an O vacancy with added N near the interface of amorphous Al2O3 on amorphous InGaZnO4, 1.2 Å into the amorphous Al2O3 from interface 1 by TASK (remark: one site in one model; the glass itself may hold the carrier; the passivant doesn't stay bonded at the defect; includes a wider rearrangement of the stack; an unsure charge correction; its depth differs with its charge; the same calculation in HSE06 missed its lab check) → thermodynamic charge-state transition energy (+4/+2) measured from the valence band top of amorphous InGaZnO4 0.31 eV
a-SiO2 (4.1 OH/nm²), reaction (O)2SiHCl* + H2O → (O)2SiH(OH)* + HCl (co-reactant's ligand exchange; following O-H* + SiHCl3 → O-SiHCl2* + HCl and then O-H* + O-SiHCl2* → (O)2SiHCl* + HCl; the grafted Si is bonded to two O of the surface), lateral cell size 1.45 nm² by r²SCAN+rVV10 (remark: one patch of a glass that a learned potential made; the saddle may be that of another motion) → vibrational zero-point contribution to the energy barrier from the adsorbed state 0.04 eV, ΔZPE (separated reactants → transition state) 0.13 eV
glassy As2Se3, reaction As-As + H2 → As-H + H-As of one molecule with one As-As bond, at one 2.54 Å bond picked for a low transition state, with the attacked As bonded to 2 Se and 1 As, and the leaving As to 2 Se and 1 As at angles of 84° and 99° to the bond, before the molecule comes by r²SCAN+rVV10 (remark: a learned potential made the glass) → Bader charge on the attacked As atom 0.36 e, leaving As Bader charge 0.33 e
H-covered Si(110) (one H on each first-layer Si) after incorporating 1.6 HCl units per nm² of surface, recoil ejection of Cl from the surface, T = 0 K, cell area A = 1.25 nm², E_recoil = 4.276 eV, outward and ⊥ surface, outermost Cl bound to 1 surface Si, single trajectory by r²SCAN molecular dynamics → ΔE_pot(t = 221.21 fs) 3.12 eV